r²SCAN+rVV10 run on Ba3Ga2Ge2 in Immm, Pb substituting for Ga, 1 in 10 finished: N(E) within ~0.4 eV of EF = 0.377 states/eV per atom
r2SCAN run on SrMg2Rh2 in I4/mmm finished: lattice constant a = 4.346 Å, length of lattice vector c = 11.11 Å
HSE06 run on Ir1 Nb1 Ta2 W1 in Fmm2 finished: volume per atom = 17 Å³ per atom
PBEsol run on Au3 V1 in Pmmn, W-for-vanadium substitution (W_V), substituted fraction x = 1/8 finished: substitutional energy = 1.7 eV
PBEsol run on Al2AsSb in C2/m, Ge substituting for Sb, 1 in 18 finished: substitutional energy = 0.3 eV
r2SCAN run on Al1 Co1(112̄0) in P3m1, 4.0 Å thin film finished: net spin moment = 0.9 μB per atom
HSE06 run on Ca1 Sb1(112̄0) in R3m, 9.7 Å thin film (remark: doubtful: it includes the strain energy of another functional's geometry) finished: surface formation energy = 0.7 J m-2
HSE06 run on Pt5 Sc1 Zn4(1 0 1) in P4/mmm, 11.4 Å thin film finished: computed bandgap energy = 0.0 eV
HSE06 run on La6ZnBi2 in P-62m, (10-10) surface, 7.5 Å film finished: computed bandgap energy = 0.0 eV
r2SCAN run on Fe3 Hf2 Sn1 in P6₃/mmc, neutral Fe vacancy (VFe), vs. pure elements, 36 atoms/cell finished: E_form = 2.3 eV
HSE06 run on K1 La2 Mn1 O5 in Immm finished: highest spin moment of any atom = 3.445 μB
r2SCAN run on As3 Cd2 P1 Si2 in C2 finished: average bond length from P to its 4 closest atoms = 2.421 Å, average bond length from As to its 4 closest atoms = 2.504 Å
PBEsol run on PbCl2-type EuCl₂, neutral interstitial Li (Liᵢ), 24-atom host supercell finished: total spin moment per cell = 57 μB, highest spin moment of any atom = 6.951 μB
WC run on C2 Hf5 N4 Zr1 in P3̄m1, neutral Hf vacancy (VHf) (site 2 of 3), 36-atom host supercell finished: N(E) within ~0.4 eV of EF = 0.226 states/eV per atom
r²SCAN+SOC run on Ag4 Ba2 In1 Sn3 in C222, Cd-for-Sn substitution (CdSn) (5-fold site), substituted fraction x = 1/9 (remark: doubtful: it includes the strain energy of another functional's geometry) finished: substitutional energy = 0.4 eV
HISS run on Ca4 Fe1 O5(1 1 0) in I4/m, 10.4 Å thin film (remark: doubtful: the result may have an error that comes from the set-up or the analysis) finished: highest spin moment of any atom = 3.522 μB
r²SCAN+D3(BJ) run on Bi2TeO5 in Aem2, Hf substituting for Bi (3-fold site), 1 in 8 (remark: doubtful) finished: substitutional energy = -5.0 eV
HISS run on Bi1 Ge1 Na1 Te3(112̄0) in P3m1, 10.8 Å thin film finished: computed minimum direct band gap = 1.285 eV
LDA run on Co5 Ir4(1 0 0) in I4/mmm, 7.7 Å thin film finished: N(E) within ~0.2 eV of EF = 1.495 states/eV per atom, spin polarization near the Fermi level = -9.71 %, highest spin moment of any atom = 1.860 μB
HSEsol run on Na2InGaSe4 in I-4, (100) surface, 10.1 Å film finished: ionization potential = 6.0 eV
PBEsol run on Al3 N4 Sc1 in Amm2, C-for-N substitution (CN) (next to 4 Al), substituted fraction x = 1/32 finished: total spin moment per cell = 1 μB, highest spin moment of any atom = 0.399 μB
PBEsol run on D019 MoCo₃, Al-for-Mo substitution (AlMo), substituted fraction x = 1/6 finished: N(E) within ~0.4 eV of EF = 1.007 states/eV per atom, total spin moment per cell = 0.000 μB, highest spin moment of any atom = 0.000 μB
optB88-vdW run on WAu in Pm-3m, (110) surface, 13.6 Å film finished: computed bandgap energy = 0.0 eV
HSE06 run on Co1 Fe2 Ni1(112̄0) in R3m, 7.4 Å thin film (remark: doubtful: the cells may differ in a second way, such as a distortion that only some of them made, so their differences needn't come from the stated change) finished: N(E) within ~0.2 eV of EF = 0.217 states/eV per atom, spin polarization near the Fermi level = 9.89 %
r2SCAN run on Cu2 Ni1 Sb2 Sn2 in Cm (remark: doubtful: it includes the strain energy of another functional's geometry) finished: alloy formation enthalpy from the R3̄m parent compounds NiCu₂Sn₄ and NiCu₂Sb₄ = 17.20 meV atom⁻¹
HSE06 run on Ge1 Si5(0 1 0) in P2₁/m, H-terminated 7.7 Å slab finished: computed bandgap energy = 1.8 eV
PBEsol run on Ir1 Ru3(112̄0) in P6̄m2, 4.0 Å thin film finished: computed bandgap energy = 0.0 eV
SevenNet-l3i5 (machine-learned potential) run on Ag5 Cu4 in R3, Li-for-Ag substitution (LiAg) (site 1 of 3), substituted fraction x = 1/20 finished: substitutional energy = -0.6 eV
AM05 run on Ta2W3Mo2 in C2/m, neutral Ta-on-W antisite (14-fold site), 28-atom cell finished: N(E) within ~0.4 eV of EF = 0.562 states/eV per atom
r²SCAN+SOC run on WMoSi2 in P4mm, neutral Mo vacancy, 32-atom cell, from the pure elements (remark: doubtful: it includes the strain energy of another functional's geometry) finished: E_form = 3.8 eV
HSE06 run on CaZnPH in P63mc, (11-20) surface, 4.0 Å film finished: computed minimum direct band gap = 3.010 eV
HSE06 run on As2 Ga1 In1(1 1 0) in I4̄2d, 12.5 Å thin film finished: surface formation energy = 0.6 J m-2